Calculated properties

Compound	Symmetry	System	Functional	Result
monoclinic Sn2GeSi5	No. 8	[001] axis strained by +2.4%, remaining dimensions unchanged	PBEsol	mean distance to the nearest neighbour 2.462 Å; shortest distance from Sn to its first shell of neighbours 2.571 Å; longest distance from Sn to its first shell of neighbours 2.710 Å
Cd2ZnCl6	-	two-dimensional crystal, in the Mg2ZnCl6 lattice	PBE	mean distance to the nearest neighbour 2.538 Å; height between the outermost atoms 3.134 Å; mean distance from the Cd site to its 6 nearest neighbours 2.623 Å
CdMnO2	P3m1	on the lattice of CdZnO2	PBEsol	mean distance to the nearest neighbour 2.048 Å; mean distance from the Mn site to its 4 nearest neighbours 2.014 Å
orthorhombic PdNiGe2	No. 31	[010] axis strained by +2.4%, remaining dimensions unchanged	PBEsol	mean distance to the nearest neighbour 2.420 Å; shortest distance from Ge to its first shell of neighbours 2.416 Å; longest distance from Ge to its first shell of neighbours 2.933 Å
trigonal Sr3Nb2TiO9	No. 164	[0001] axis strained by +1.5%, remaining dimensions unchanged	PBEsol	mean distance to the nearest neighbour 2.156 Å; shortest distance from O to its first shell of neighbours 1.984 Å; longest distance from O to its first shell of neighbours 2.018 Å
CaF2-type NiSi2	-	[110] axis strained by -2.25%, remaining dimensions unchanged	PBE	mean distance to the nearest neighbour 2.332 Å; shortest distance from Si to its first shell of neighbours 2.332 Å; longest distance from Si to its first shell of neighbours 2.347 Å
Hf3Sn3N8	R-3m	on the lattice of Hf3Ge3N8	PBEsol	mean distance to the nearest neighbour 2.017 Å; mean distance from the Sn site to its first shell of neighbours 2.042 Å
monoclinic TiPtSi2	No. 11	+2.25% biaxial strain parallel to (001), zero out-of-plane strain	PBEsol	mean distance to the nearest neighbour 2.492 Å; shortest distance from Ti to its first shell of neighbours 2.569 Å; longest distance from Ti to its first shell of neighbours 3.027 Å
monoclinic MgZnS2	No. 8	+2.4% biaxial strain parallel to (001), zero out-of-plane strain	r²SCAN	mean distance to the nearest neighbour 2.398 Å; shortest distance from Zn to its first shell of neighbours 2.366 Å; longest distance from Zn to its first shell of neighbours 2.396 Å
orthorhombic YGaN2	No. 26	in the InGaN2 lattice	PBEsol	mean distance to the nearest neighbour 1.981 Å; mean distance from the Y site to its 4 nearest neighbours 2.202 Å
tetragonal SnO2	No. 137	in the ZrO2 lattice	PBE	mean distance to the nearest neighbour 2.064 Å; mean distance from the Sn site to its 4 nearest neighbours 2.064 Å
NiO	-	two-dimensional crystal	PBEsol	mean distance to the nearest neighbour 1.885 Å; height between the outermost atoms 0.064 Å; lattice constant a 3.770 Å; mean distance from the Ni site to its 4 nearest neighbours 1.885 Å
Pb2SSe	-	two-dimensional crystal	PBEsol	mean distance to the nearest neighbour 2.727 Å; height between the outermost atoms 2.780 Å; lattice constant a 4.254 Å; lattice constant b 4.256 Å; mean distance from the Pb site to its first shell of neighbours 2.928 Å
HfCoSi	F-43m	-2.25% biaxial strain in the (110) plane, other dimensions held	PBEsol	mean distance to the nearest neighbour 2.421 Å; shortest distance from Co to its first shell of neighbours 2.416 Å; longest distance from Co to its first shell of neighbours 2.463 Å
GeSb2Te4	-	two-dimensional crystal	PBE	mean distance to the nearest neighbour 3.004 Å; height between the outermost atoms 10.86 Å; lattice constant a 4.287 Å; mean distance from the Sb site to its 6 nearest neighbours 3.101 Å
tetragonal ZrNiSi2	No. 123	in the TiNiSi2 lattice	PBEsol	mean distance to the nearest neighbour 2.571 Å; mean distance from the Zr site to its 12 nearest neighbours 2.603 Å